WC gives CuNiCo10 (space group P3m1, No. 156) an electronic density of states near the Fermi level (within about 0.4 eV) of 0.968 states/eV per atom, a spin polarization near the Fermi level of -56.96 % and a highest spin moment of any atom of 1.718 Bohr magnetons.
SCAN gives GePbCSn (space group P3m1, No. 156) (remark: doubtful) an electronic density of states near the Fermi level (within about 0.4 eV) of 0.320 states/eV per atom.
rev-vdW-DF2 gives Mo3WSTe7 (space group Pm, No. 6) (applied [010]–[001] shear of +6.75%) an electronic density of states near the Fermi level (within about 0.4 eV) of 0.346 states/eV per atom, an elastic strain energy of 7.720 meV atom⁻¹ and a shearing stress of 1.208 GPa.
vdW-DF-C09 gives TaTiSi4 (space group Pm, No. 6) an electronic density of states near the Fermi level (within about 0.4 eV) of 0.394 states/eV per atom.
BLYP predicts that TiZr2HfN4 (space group Fmmm, No. 69) has an electronic density of states near the Fermi level (within about 0.4 eV) of 0.402 states/eV per atom.
GFN1-xTB (tight binding) gives Si3C2Ge (space group Cmc2_1, No. 36) (pressurized to 8 GPa) an electronic density of states near the Fermi level (within about 0.4 eV) of 0.200 states/eV per atom.
vdW-DF-cx predicts that Al2W3Zr3C4 (space group P3m1, No. 156) has an electronic density of states near the Fermi level (within about 0.4 eV) of 0.426 states/eV per atom.
LAK gives Nb5Ta3N8 (space group P3m1, No. 156) an electronic density of states near the Fermi level (within about 0.4 eV) of 0.061 states/eV per atom.
revPBE predicts that manganese mononitride (space group I4/mmm, No. 139) has an electronic density of states near the Fermi level (within about 0.4 eV) of 0.472 states/eV per atom and a highest spin moment of any atom of 2.943 Bohr magnetons. In the lab, MnN (θ, tetragonally distorted rocksalt, I4/mmm) shows an ordered moment of 3.3 μB (for Mn, 298 K, neutron powder diffraction).
DFT-PBE predicts that In5Co2Zr4 (space group P2/m, No. 10) ((001)-plane biaxial strain: +3%, cell clamped out of plane) has an electronic density of states near the Fermi level (within about 0.4 eV) of 0.576 states/eV per atom, an elastic strain energy of 22.34 meV atom⁻¹ and a direction-averaged in-plane stress σip (positive for tension) of 5.171 GPa.
DFT-PBE predicts that A-site-ordered perovskite V4Cu3CaO12 has an electronic density of states near the Fermi level (within about 0.4 eV) of 0.372 states/eV per atom and a highest spin moment of any atom of 0.386 Bohr magnetons.
DFT-PBEsol gives Ta3NbV2N6 (space group P321) (+0.8% biaxial strain in the (0001) plane) (remark: doubtful) an electronic density of states near the Fermi level (within about 0.4 eV) of 0.217 states/eV per atom.
DFT-PBE predicts that Cr3P (space group I-4) (remark: doubtful: the average over energy may be far from the value at the Fermi level itself, and can even change the other way) has an electronic density of states near the Fermi level (within about 0.4 eV) of 1.004 states/eV per atom.
DFT (LDA) predicts that Sn2AlMn2In (space group P4mm, No. 99) (moments aligned ferromagnetically) has an electronic density of states near the Fermi level (within about 0.4 eV) of 0.580 states/eV per atom, a spin polarization near the Fermi level of -16.69 % and a highest spin moment of any atom of 2.910 Bohr magnetons.
DFT (LDA) gives VTi3Si8 (space group C222, No. 21) (biaxial ε∥ = +1%, (001) plane) an electronic density of states near the Fermi level (within about 0.4 eV) of 0.338 states/eV per atom.
DFT-PBEsol gives σ-AlTa2 (+1% axial strain along [110] at fixed cross-section) an electronic density of states near the Fermi level (within about 0.4 eV) of 0.634 states/eV per atom, an elastic strain energy of 1.623 meV atom⁻¹ and a uniaxial stress (tension positive) of 3.167 GPa.
optB88-vdW predicts that rock salt mercury(II) telluride (space group Fm-3m, No. 225) (initial structure: P3121) (remark: doubtful: the cell's symmetry or starting geometry may have kept it from a lower structure) has an electronic density of states near the Fermi level (within about 0.4 eV) of 0.516 states/eV per atom.
DFT-PBEsol gives CoFeO2 (space group P3m1, No. 156) (uniaxial strain ε = +0.75% along [0001]) an electronic density of states near the Fermi level (within about 0.4 eV) of 0.981 states/eV per atom, a spin polarization near the Fermi level of -79.95 %, a highest spin moment of any atom of 3.493 Bohr magnetons and an elastic strain energy of 0.124 meV atom⁻¹.
DFT-r2SCAN predicts that Nb5Mn5Si6 (space group P31m) has an electronic density of states near the Fermi level (within about 0.4 eV) of 0.564 states/eV per atom, a spin polarization near the Fermi level of -0.15 % and a highest spin moment of any atom of 3.421 Bohr magnetons.
DFT (LDA) predicts that Al6Zr10O (space group P-31m, No. 162) (biaxial ε∥ = -3.6%, (11-20) plane) has an electronic density of states near the Fermi level (within about 0.4 eV) of 0.789 states/eV per atom.
r2SCAN+rVV10 predicts that SnWTe4 (space group Pmn2_1, No. 31) has an electronic density of states near the Fermi level (within about 0.4 eV) of 0.492 states/eV per atom.
DFT-PBE gives Pb3CGe2 (space group Cm, No. 8) an electronic density of states near the Fermi level (within about 0.4 eV) of 0.233 states/eV per atom.
DFT-PBEsol predicts that Au2In6Sn (space group P-3m1) (+2.4% biaxial strain in the (0001) plane) (remark: doubtful) has an electronic density of states near the Fermi level (within about 0.4 eV) of 0.348 states/eV per atom and an elastic strain energy of 8.578 meV atom⁻¹.
DFT (LDA) gives CrPdO2 (space group C2/m, No. 12) (+3% axial strain along [010] at fixed cross-section) (remark: doubtful: the average over energy may be far from the value at the Fermi level itself, and can even change the other way) an electronic density of states near the Fermi level (within about 0.4 eV) of 0.396 states/eV per atom.